La4Sb2AsTe (space group P2/m) by r2SCAN+rVV10 → lightness (L*) 65, CIELAB red-green coordinate a* -1, b* -1, C*ab 2
BaCaAu5Si2 (space group P4/mmm) by r²SCAN → lightness (L*) 76, CIELAB red-green coordinate a* 5, b* 8, C*ab 9
Zn3AgPt2 (space group P4/mmm, no. 123) by r²SCAN → lightness (L*) 83, CIELAB red-green coordinate a* 2, b* 12, C*ab 13
PdLa2Ge3 (space group Imm2, no. 44) by r²SCAN → lightness (L*) 75, CIELAB red-green coordinate a* -1, b* 3, C*ab 3
Au3AgSr2As4 (space group P-4m2, no. 115) by r²SCAN → lightness (L*) 69, CIELAB red-green coordinate a* 2, b* 2, C*ab 3
PdSrBa3 (space group Pm-3m, no. 221) by r²SCAN → lightness (L*) 79, CIELAB red-green coordinate a* 6, b* 24, C*ab 24
IrCoHf2 (space group P4/mmm, no. 123) by r²SCAN → lightness (L*) 73, CIELAB red-green coordinate a* -2, b* 3, C*ab 3
indium(III) telluride (In2Te3) (space group P-3m1, no. 164) by r2SCAN+rVV10 → lightness (L*) 72, CIELAB red-green coordinate a* -5, b* -2, C*ab 5